Calculated properties

Sc2NbGa3 (space group Cmmm); r2SCAN; B0: 102 GPa
TmCrTeO6 (space group P-31c); r2SCAN+U; B0: 171 GPa
AgSn2Sb3 (space group Cc); r2SCAN+rVV10; B0: 47 GPa
IrAsP (space group P2_1/c); r2SCAN; B0: 187 GPa
ZrMn2P2 (space group I4/mmm); r2SCAN; B0: 135 GPa
Mg6Sn5Bi (space group Immm); r2SCAN; B0: 50 GPa
Nb3Al2C (space group P4132); r2SCAN; B0: 199 GPa
Ag2Ga2Se3S (space group C2); r2SCAN; B0: 52 GPa